First-principles data

1. yttrium scandium gallium carbide Y2ScGaC in #123: DFT (PBEsol) volume 20.6 Å³ per atom
2. NiRuAl3 in Cmme, 2 + 2 superlattice: DFT (r2SCAN) density 6.116 g/cm³, mean distance to the nearest neighbour 2.475 Å, lattice constant a 4.266 Å, lattice constant b 14.34 Å, lattice constant c 8.544 Å, mean distance from Ru to its 14 nearest neighbours 2.744 Å
3. TaMoIr4Co2 in C2, 2 + 2 superlattice: DFT (PBEsol) formation energy -0.40 eV per atom
4. LaCoGeP in #129: PET-OMat-S (machine-learned potential) shear modulus (Hill average) 50.22 GPa, Young's modulus (Hill average) 125.7 GPa, elastic constant C11 164.3 GPa, elastic constant C12 57.70 GPa, elastic constant C13 42.38 GPa, elastic constant C33 147.6 GPa
5. FeCo4 in I4/m: DFT (PBEsol) density 9.179 g/cm³, mean distance to the nearest neighbour 2.434 Å, lattice constant a 5.507 Å, lattice constant c 3.479 Å, mean distance from Co to its 12 nearest neighbours 2.460 Å
6. Ta4W2TiAl in P4/mmm, 1 + 1 superlattice: hybrid DFT (HSE06) density of states within about 0.4 eV of the Fermi level 0.652 states/eV per atom, shear modulus (Hill average) 80.80 GPa, Young's modulus (Hill average) 213.5 GPa, elastic constant C11 321.3 GPa, elastic constant C12 152.5 GPa, elastic constant C13 143.0 GPa
7. intermetallic Zr3Ta3AlIr in #155, superlattice with 2/2 periodicity: DFT (r2SCAN) theoretical band gap 0.00 eV
8. intermetallic MnRh5 in #65: BEEF-vdW net magnetic moment 0.32 μB per atom
9. titanium aluminum indium nitride Ti2AlInN in #13, superlattice with 2/2 periodicity: PBEsol+DMFT theoretical band gap 0.00 eV
10. intermetallic Ir2CoNi in #119: DFT (r2SCAN) density of states within about 0.4 eV of the Fermi level 1.252 states/eV per atom
11. intermetallic MgZnPb2Bi4 in #123, superlattice with 2/2 periodicity: DFT (PBEsol) volume 27.5 Å³ per atom
12. HfTiW4N2 in P21/m, 2 + 2 superlattice: DFT (r2SCAN) theoretical band gap 0.00 eV